r2SCAN run on trigonal Zn2LaBaSi2 (P-3m1), +1% equibiaxial strain in (0001) finished: strain perpendicular to the (0001) plane = -0.619 %
r2SCAN run on trigonal Al2InP3 (P3m1), +0.5% equibiaxial strain in (0001) finished: strain perpendicular to the (0001) plane = -0.259 %
HSE06+D3 run on trigonal In2Ca2S5 (P-3m1), +1.6% equibiaxial strain in (0001) finished: strain perpendicular to the (0001) plane = -1.291 %
r2SCAN run on Mg2Hg3Se3Te2 (R3m), -1.5% biaxial strain in the (0001) plane finished: strain perpendicular to the (0001) plane = 1.298 %
r2SCAN run on trigonal Al2TiSr3O9 (P-3m1), -1% equibiaxial strain in (0001) finished: strain perpendicular to the (0001) plane = 0.641 %
r2SCAN+D3(BJ) run on rhombohedral silicon monophosphide (SiP) (R-3m), -1% equibiaxial strain in (0001) finished: strain perpendicular to the (0001) plane = 0.475 %
r2SCAN+D3(BJ) run on trigonal ZrSSe (P3m1), +1% equibiaxial strain in (0001) finished: strain perpendicular to the (0001) plane = -0.465 %
HSE06+D3 run on TiAs2S6 (R3), +1.5% biaxial strain in the (0001) plane finished: strain perpendicular to the (0001) plane = -0.046 %
r2SCAN run on Mg2SiO4 (P-3m1), +1.5% biaxial strain in the (0001) plane finished: strain perpendicular to the (0001) plane = -0.539 %
r2SCAN+D3(BJ) run on rhombohedral TiHf2Se6 (R-3), -1.5% equibiaxial strain in (0001) finished: strain perpendicular to the (0001) plane = 0.677 %
r2SCAN run on Ti2Ge5C7 (R3m), -2.4% biaxial strain in the (0001) plane finished: strain perpendicular to the (0001) plane = 1.048 %
r2SCAN run on trigonal Al3NiPtRh (P3m1), -4.5% equibiaxial strain in (0001) finished: strain perpendicular to the (0001) plane = 4.508 %
r2SCAN run on trigonal ZnCdS2 (P3m1), +2% equibiaxial strain in (0001) finished: strain perpendicular to the (0001) plane = -1.489 %
r2SCAN run on wurtzite MgSe (P63mc), +2% biaxial strain in the (0001) plane finished: strain perpendicular to the (0001) plane = -1.870 %
r2SCAN+D3(BJ) run on 4Hb-tantalum(IV) sulfide (P6_3/mmc), -0.5% equibiaxial strain in (0001) finished: strain perpendicular to the (0001) plane = 0.164 %
PBEsol run on rhombohedral EuOH (R-3m), -1.5% equibiaxial strain in (0001) finished: strain perpendicular to the (0001) plane = 1.053 %
HSE06 run on rhombohedral SnB2TiS6 (R-3), +1% equibiaxial strain in (0001) finished: strain perpendicular to the (0001) plane = -1.309 %
r2SCAN run on alpha-quartz SiO2 (P3221), -2% biaxial strain in the (0001) plane finished: strain perpendicular to the (0001) plane = 0.512 %
r2SCAN run on rhombohedral Lu2MgGeO6 (R3), -1.2% equibiaxial strain in (0001) finished: strain perpendicular to the (0001) plane = 1.055 %
r2SCAN run on hexagonal K2SeS (P6_3mc), +3% equibiaxial strain in (0001) finished: strain perpendicular to the (0001) plane = -2.326 %
PBEsol run on SrMn2Sb2 (P-3m1), +2% biaxial strain in the (0001) plane (remark: not the ground state) finished: strain perpendicular to the (0001) plane = -1.129 %
HSE06 run on SrAlGaB2O7 (R3), +1.5% biaxial strain in the (0001) plane finished: strain perpendicular to the (0001) plane = -1.268 %
r2SCAN run on trigonal Zn2AgAu2Ca (P-3m1), -2% equibiaxial strain in (0001) finished: strain perpendicular to the (0001) plane = 2.802 %
r2SCAN run on gamma-molybdenum monocarbide, +2% equibiaxial strain in (0001) finished: strain perpendicular to the (0001) plane = -0.728 %
r2SCAN run on trigonal AlGa2P3 (P3m1), -1% equibiaxial strain in (0001) finished: strain perpendicular to the (0001) plane = 0.464 %
r2SCAN run on Zn2GaAl3O8 (R-3m), +1.2% biaxial strain in the (0001) plane finished: strain perpendicular to the (0001) plane = -0.677 %
r2SCAN run on rhombohedral GaW2C (R3m), +2.4% equibiaxial strain in (0001) finished: strain perpendicular to the (0001) plane = -2.678 %
r2SCAN+D3(BJ) run on rhombohedral InBi3S6 (R3m), +3% equibiaxial strain in (0001) finished: strain perpendicular to the (0001) plane = -3.152 %
r2SCAN+D3(BJ) run on trigonal PtSnZr2Se8 (P3m1), +1% equibiaxial strain in (0001) finished: strain perpendicular to the (0001) plane = -0.831 %
HSE06+D3 run on rhombohedral tellurium disulfide (TeS2) (R-3m), -1% equibiaxial strain in (0001) finished: strain perpendicular to the (0001) plane = 0.628 %
HSE06 run on Pb4CdSTe4 (R-3m), -0.8% biaxial strain in the (0001) plane finished: strain perpendicular to the (0001) plane = 0.827 %
HSE06 run on rhombohedral NbSc2LiO6 (R3), +4.5% equibiaxial strain in (0001) finished: strain perpendicular to the (0001) plane = -2.399 %